diamond cubic Si (Fd-3m), interstitial Zn, neutral by HSE06 hybrid DFT (remark: from a small supercell, whose images affect the defect strongly) → zinc–silicon distance for the 4 closest silicon neighbors 2.45 Å, Zn–Si bond-stretching stiffness for each of the 4 Si atoms closest to Zn 4.4 eV/Å², zinc–silicon separation for the 5th to 10th closest neighbouring silicon atoms 2.75 Å, bond-stretching force constant k between Zn and its 5th through 10th closest Si atoms 1.7 eV/Å²